Within RPBE, Au_5 cluster on the clean Ti-terminated TiN(111) surface (no chemical reaction with the support) (remark: the same calculation in r2SCAN+rVV10 missed its lab check; the program warned about an electronic state; the slab's magnetism may be an artefact) is found to have an energy of the heaped or upright form less the flat-lying form of 0.97 eV.
A Ga atom (bonded to 5 O; to 4 O without the defect; 2.38 Å from the defect) at interstitial H (charge -1; as a hydroxyl; nearest metals Ga at 2.4 Å, In at 2.7 Å, In at 2.9 Å, Zn at 2.9 Å and In at 3.1 Å) in amorphous multicomponent oxide with In, Ga and Zn cations in a mole ratio of 2:1:1 was studied in HSE06 on r2SCAN geometries (remark: such values missed their lab check; a learned potential made the glass; the structure isn't a minimum in HSE06; it may ionize in a larger cell; metals trap two of the electrons, and in HSE06 such forms are almost never as stable as charge +1; includes a lasting rearrangement of the glass), where its C_Q (e²qQ/h) of ⁷¹Ga equals -17.4 MHz.
the surface step CCHCH₂CHCCH₂CH₂CHO* + O* → CCHCH₂CHCCH₂CH₂CO* + OH* on the (111) face of iridium was studied in r2SCAN+rVV10//rev-vdW-DF2 (remark: not checked against measurements), where its ΔE of reaction with adsorbates at infinite separation equals -0.60 eV.
Si_Hf in orthorhombic HfO₂ (hafnium oxide) in No. 29 (charge +1, spin 1/2, about C1 symmetry, nucleus: O with 3 Hf at 2.00 to 2.22 Å, 2.84 Å from the atom with the most spin) was studied in DD-PBE0 on HSE06 geometries (remark: the electron may be partly the host's own), where its isotropic hyperfine interaction with the oxygen-17 nucleus equals -5.24 MHz, its b(¹⁷O) in A∥ = a + 2b equals -4.92 MHz, its nuclear quadrupole coupling constant of ¹⁷O equals 1.77 MHz and its ∫(ρ↑ − ρ↓) dV over the atom's Voronoi cell equals 0.027 electrons.
Within r2SCAN+rVV10, the reaction Al-O + H2O → Al-OH + H-O of one molecule with one Al-O bond in Zr₂Al₂O₇ (amorphous) (single typical site, bond length 1.81 Å, target Al coordination: 5 O, leaving O coordination: 1 Al and 2 Zr, angles to the bond at O: 112°, 133°) (remark: a learned potential made the glass; other bonds change too; the attacked bond doesn't fully break) is found to have a ZPE-corrected minus uncorrected reaction energy (both measured from the free gas and the empty glass) of 0.17 eV.
Within ωB97M-V//ωB97X-D3(BJ), the gas-phase dissociation GaH2(NMe3) → GaH(NMe3) + H (remark: not checked against measurements) is found to have a bond dissociation energy (BDE) at 0 K of 1.95 eV.
The initial uptake of tricarbonyl(trimethylenemethane)ruthenium after the inhibitor pyridine (100 Pa; a layer with a one-molecule gap in each cell wherever it stays) on bare TiN(100) versus amorphous Si3N4 with 4.3 NH2 and 4.3 NH per nm² (precursor at 10 Pa) was studied in transition-state theory on optB88-vdW//r2SCAN+rVV10 (no better than guessing on published processes) (remark: r2SCAN+rVV10 missed its lab check on sticking probabilities; first steps on ideal surfaces, not a film's selectivity; one patch of a glass that a learned potential made; the limits are for a further step that takes 1 s or no time; the slab has a lower form; this approach missed its lab check on selectivity; uptake on TiN(100) may be too low), where its lower limit of log10 of the uptake rate on TiN(100) over that on Si₃N₄ at 150 °C equals -14.2, its lower limit of log10 of the uptake rate on TiN(100) over that on Si₃N₄ at 250 °C equals -12.9, its lower limit of log10 of the uptake rate on TiN(100) over that on Si₃N₄ at 350 °C equals -12.9, its upper-bound log10 uptake-rate ratio TiN(100)/Si₃N₄ at 150 °C equals -9.3, its upper-bound log10 uptake-rate ratio TiN(100)/Si₃N₄ at 250 °C equals -6.5 and its upper-bound log10 uptake-rate ratio TiN(100)/Si₃N₄ at 350 °C equals -5.8.
Within one-shot HSE06 on r2SCAN+rVV10 orbitals and geometries, an isolated slab with 8 metal-atom layers built from bulk P42/nmc Hf₀.₅Zr₀.₅O₂ in the (112) orientation (Miller indices referred to a 3.6 × 3.6 × 5.2 Å cell, alternating Hf and Zr planes, 3 HF adsorbed per 37 Å² cell on each surface) (remark: not checked against measurements) is found to have an energy of the parent bulk crystal relative to the bulk monoclinic (P21/c) phase of 125.9 meV per cation.